First-principles data

Mn3B7O13Cl in F-43c | r2SCAN+U (remark: has imaginary modes; without LO-TO splitting) | highest optical phonon frequency at Γ 1243 cm⁻¹
SrScPO in Pmc21 | DFT-r2SCAN (remark: signs depend on the cell's orientation) | r33 6.77 pm/V | r42 1.32 pm/V | r23 1.05 pm/V | r13 0.54 pm/V | r51 -0.01 pm/V
silver iridium chloride (AgIrCl6) in C2, 300 K | r2SCAN+rVV10 | 50% thermal conductivity accumulation frequency 30 cm⁻¹ | 90% thermal conductivity accumulation frequency 72 cm⁻¹
Li2Ba2US5 in C2/m, at 300 K | DFT-r2SCAN | median group velocity of heat-carrying phonons along the direction of highest thermal conductivity 1.8 km s⁻¹ | median phonon scattering time for heat-carrying modes in the direction of best heat conduction 12 ps
intermetallic Pt3In7 in Im-3m, electron transport | HSE06 + SOC | largest ratio of power factor to scattering time at 300 K 0.56 ×10¹⁰ W/(m K² s) | largest ratio of power factor to scattering time at 600 K 0.30 ×10¹⁰ W/(m K² s) | largest ratio of power factor to scattering time at 900 K 0.33 ×10¹⁰ W/(m K² s)
Y6ZnSi2S14 in P3 | DFT-r2SCAN | elastic modulus c15 -1.6 GPa
lanthanum manganese vanadium oxide (La2MnVO6) in P21/c | r2SCAN+U | rms vibrational amplitude of lanthanum along a single axis at T = 0 K 0.035 Å | rms vibrational amplitude of manganese along a single axis at T = 0 K 0.041 Å | rms vibrational amplitude of vanadium along a single axis at T = 0 K 0.038 Å | rms vibrational amplitude of oxygen along a single axis at T = 0 K 0.060 Å
yttrium scandium nitride (Y2ScN3) in Immm | DFT-r2SCAN (remark: has imaginary modes) | optical permittivity ε_opt 9.92 | refractive index 3.15 | birefringence 0.037 | below-gap reflectance 0.268 | electronic dipole polarizability 14.6 Å³ per formula unit | highest polar LO phonon frequency 599 cm⁻¹
matlockite-type barium hydride bromide | r2SCAN+rVV10 | heat of formation -1.69 eV per atom
CaH2P4O12 in P21/c | DFT-r2SCAN | rms vibrational amplitude of calcium along a single axis at T = 298 K 0.098 Å | rms vibrational amplitude of hydrogen along a single axis at T = 298 K 0.165 Å | rms vibrational amplitude of phosphorus along a single axis at T = 298 K 0.099 Å | rms vibrational amplitude of oxygen along a single axis at T = 298 K 0.128 Å
palladium platinum fluoride (PdPtF6) in R-3, 300 K | DFT-r2SCAN | 50% quantile of the κL-weighted phonon frequency distribution for a 100 nm grain size 62 cm⁻¹ | 90% quantile of the κL-weighted phonon frequency distribution for a 100 nm grain size 114 cm⁻¹
Sr4Al6O12Te in I-43m, electrons | HSE06 + SOC | 900 K Seebeck coefficient when doped to 1e+18 carriers per cubic centimeter -513 μV/K | 900 K Seebeck coefficient when doped to 1e+19 carriers per cubic centimeter -317 μV/K | 900 K Seebeck coefficient when doped to 1e+20 carriers per cubic centimeter -139 μV/K
intermetallic La3NiPd2Sn3 in P-62m | DFT-r2SCAN | ρ (I ∥ a) at 300 K 60 uOhm cm | c-axis resistivity at 300 K 26 uOhm cm
yttrium scandium oxide (YSc3O6) in P21/m, p-type transport | r2SCAN + SOC | 900 K Seebeck coefficient when doped to 1e+18 carriers per cubic centimeter 690 μV/K | 900 K Seebeck coefficient when doped to 1e+19 carriers per cubic centimeter 492 μV/K | 900 K Seebeck coefficient when doped to 1e+20 carriers per cubic centimeter 295 μV/K | 900 K Seebeck coefficient when doped to 1e+21 carriers per cubic centimeter 109 μV/K
magnesium niobium oxide (Mg2Nb2O7) in P-1 | DFT-r2SCAN | highest polar LO phonon frequency 942 cm⁻¹
BiGa3(BO3)4 in R32, 300 K | DFT-r2SCAN | phonon thermal conductivity 6.0 W/(m·K) | κL (isotopically pure) 6.0 W/(m·K) | lattice thermal conductivity of a polycrystal with 100 nm grains 4.5 W/(m·K) | thermal diffusivity of the lattice 2.2 mm²/s | CV 2.68 MJ/(m³ K) | heat-capacity-weighted anharmonic linewidth (% of frequency) 1.6
ZnGa4As4S in R3m | r2SCAN + SOC (remark: The undoped crystal's own electrons and holes change the coefficient by 10 μV/K or more up to 10¹⁸ per cm³ at 900 K, and the second set's often at heavier doping and lower temperature too. Those values hang on the gap, and on giving electrons and holes the same relaxation time. r2SCAN usually makes a gap too narrow. HSE06 gives these bands a gap of 1.32 eV) | intrinsic σ/τ at 600 K 0.00027 ×10¹⁸ per Ω m s | intrinsic σ/τ at 900 K 0.010 ×10¹⁸ per Ω m s
intermetallic HoIrSn in P-62m | DFT-r2SCAN | electrical resistivity at 300 K 55.0 uOhm cm
zirconium niobium carbide (ZrNbC2) in R-3m | DFT-r2SCAN | unscreened plasma frequency 5.7 eV | square root of the mean-square Fermi velocity 0.70 ×10⁶ m/s | total DOS at the Fermi level (both spins) 0.30 per eV per atom | EPC constant λ 0.64 | λtr 0.78 | λtr-weighted median phonon energy 26 meV
La6Al2GeS14 in P3 | DFT-r2SCAN (remark: signs depend on the cell's orientation) | ionic contribution to the Pockels coefficient r33 -1.17 pm/V | ionic contribution to the Pockels coefficient r11 -0.23 pm/V | ionic contribution to the Pockels coefficient r22 -0.20 pm/V | ionic contribution to the Pockels coefficient r13 0.03 pm/V | ionic contribution to the Pockels coefficient r51 0.12 pm/V | ionic contribution to the Pockels coefficient r41 0.04 pm/V
α-lithium hexahydroaluminate, electron transport | HSE06 + SOC | 300 K Seebeck coefficient when doped to 1e+18 carriers per cubic centimeter -660 μV/K | 300 K Seebeck coefficient when doped to 1e+19 carriers per cubic centimeter -463 μV/K | 300 K Seebeck coefficient when doped to 1e+20 carriers per cubic centimeter -270 μV/K | 300 K Seebeck coefficient when doped to 1e+21 carriers per cubic centimeter -99 μV/K
copper gold indium sulfide (CuAuIn2S4) in Fmm2 | DFT-r2SCAN | elastic modulus c44 27.2 GPa | elastic modulus c55 20.7 GPa | elastic modulus c66 7.2 GPa
copper germanate in C2/m, 300 K | r2SCAN+rVV10 | median heat-carrier MFP 33 nm | κ-weighted median phonon speed 2.8 km s⁻¹ | median lifetime of heat-carrying phonons 11 ps
TbFeO3 in Pnma, at 600 K | r2SCAN+U | phonon thermal conductivity 3.0 W/(m·K) | κL (isotopically pure) 3.0 W/(m·K) | lattice thermal conductivity of a polycrystal with 100 nm grains 2.4 W/(m·K) | thermal diffusivity of the lattice 0.87 mm²/s | CV 3.43 MJ/(m³ K) | heat-capacity-weighted anharmonic linewidth (% of frequency) 5.4